Calculations on MgAg2SiTe4 (I-4) with LDA yield an average electron effective mass of 0.10 m_e.
With HSE06, we obtain for Zr₂Ti₃VO₂ (Imm2, #44) a computed energy gap of 0.00 eV.
With PET-OMat-S (machine-learned potential), we obtain for TaAuPtNi (I4̄m2, #119) a lowest optical-branch frequency at the BZ center (negative for an imaginary mode) of 89.84 cm-1.
With HSE06, we obtain for RbMg₄P₂As (P4/mmm, #123) (+1.2% uniaxial strain along [100]) a lowest optical-branch frequency at the BZ center (negative for an imaginary mode) of 25.38 cm-1.
With HSE06, we obtain for Al₄P₃Sb (Amm2, #38) (-3.6% uniaxial strain along [100], other dimensions held) a computed E_g^dir of 0.701 eV.
Calculations on Cd₄Pd₂GaAl (P6̄m2, #187) with r2SCAN yield a phonon contribution to the basal-plane electrical resistivity at 300 K of 6.668 μΩ cm, a c-axis ρ_e-ph at 300 K of 22.08 μΩ cm, a λ of 0.281 and an electron mean free path at 300 K of 16.98 nm.
Calculations on Mg₂YPd₂ (I4/mmm, #139) with PET-OMat-S (machine-learned potential) yield a C44 of 16.61 GPa and a Voigt-Reuss-Hill Poisson ratio ν_VRH of 0.390.
Calculations on Nb₆Cu₃Ag (Amm2, #38) with HSE06 yield a volume per atom of 16.2 Å³ per atom.
Calculations on TaIr₅ (Cmmm, #65) with r2SCAN yield a D(E) averaged from about 0.2 eV below to about 0.2 eV above E_F of 0.553 states/eV per atom.
With HSE06+D3(BJ), we obtain for Mg₂Cl₃Br (Pmm2, #25) an E_form of -1.94 eV/atom.
With mTASK, we obtain for HgCdTe₂ (Pmc2₁, #26) a computed E_g^dir of 0.782 eV.
Calculations on Lu₂RuNi₃ (R3̄m, #166) with PET-OMat-S (machine-learned potential) yield a lowest optical-branch frequency at the BZ center (negative for an imaginary mode) of 89.75 cm-1.
With MACE-MPA-0 (machine-learned potential), we obtain for MgGaAlO4 (Imma) (on the lattice of MgInAlO4) a lowest optical-branch frequency at the BZ center (negative for an imaginary mode) of 125.6 cm-1.
With TPSS, we obtain for FrNaHgS₂ (I4̄m2, #119) an E_form of -0.79 eV/atom.
With LDA, we obtain for Ca₂MoInN (P4/mmm, #123) a net magnetization of 0.08 μ_B/atom.
With r2SCAN, we obtain for CsRbHgGeSe4 (I222) a hole effective mass m_h* harmonically averaged over directions of 0.719 m_e, a maximum zone-centre phonon frequency ω_max of the modelled cell of 267.6 cm-1 and an energy relative to the composition-weighted average of Rb₂HgGeSe₄ and Cs₂HgGeSe₄ in their I4̄2m forms of 2.351 meV per atom.
Calculations on InGa₂Al₂P₅ (I4̄m2, #119) with PET-OMat-S (machine-learned potential) yield a bulk elastic modulus of 75 GPa.
Calculations on CaZnAl (C2/m) with LDA yield a computed energy gap of 0.00 eV.
With TM, we obtain for ZrRh₂Cu (P4/mmm, #123) an E_form of -0.59 eV/atom.
Calculations on In₃PSb₂ (P3m1, #156) with TASK yield a D(E) averaged from about 0.2 eV below to about 0.2 eV above E_F of 0.021 states/eV per atom.
With HSE12, we obtain for B₄P₂AsSb (Amm2, #38) (at 10 GPa) a computed E_g^dir of 1.572 eV.
Calculations on PbZn3SSe3 (P3m1) with MACE-MPA-0 (machine-learned potential) yield a volume per atom of 26.0 Å³ per atom.
Calculations on MoPt₂Cu (Pmmm, #47) with PET-OMat-S (machine-learned potential) yield a lowest optical-branch frequency at the BZ center (negative for an imaginary mode) of 94.34 cm-1.
Calculations on Sc₂PdCu (P4/mmm, #123) with HSE06 yield a volume per atom of 17.7 Å³ per atom.
With PBEsol, we obtain for LaTi₂Zn (P4/mmm, #123) a volume per atom of 19.3 Å³ per atom.
Calculations on BaCaBiF (P4/nmm, #129) with r2SCAN+D3(BJ) yield a volume per atom of 30.0 Å³ per atom.
With r2SCAN, we obtain for Sc3In2GaN6 (P3m1) (+3.38% shear strain between [1-100] and [0001]) a lowest optical-branch frequency at the BZ center (negative for an imaginary mode) of 57.00 cm-1, a mean electronic dielectric constant ε_∞ of 6.264 and a long-wavelength refractive index n_∞ averaged over polarisation directions of 2.503.
With AM05, we obtain for PbSi₆C (P3m1, #156) a D(E) averaged from about 0.2 eV below to about 0.2 eV above E_F of 0.231 states/eV per atom.
Calculations on CuYTe₂ (I4̄2d, #122) with r2SCAN yield a hole effective mass m_h* harmonically averaged over directions of 1.960 m_e.
With r2SCAN, we obtain for Nb3Rh (Pm-3n) (+1% uniaxial strain along [110], other dimensions held) a D(E) averaged from about 0.2 eV below to about 0.2 eV above E_F of 0.655 states/eV per atom, an energy relative to the unstrained structure of 1.690 meV per atom and an axial stress under uniaxial loading (tensile positive) of 3.195 GPa.
Calculations on La₂Ge₂Te (R3̄m, #166) with LDA yield a volume per atom of 26.4 Å³ per atom.
Calculations on CdZn4S2Te3 (R3m) with optB88-vdW yield a volume per atom of 27.3 Å³ per atom.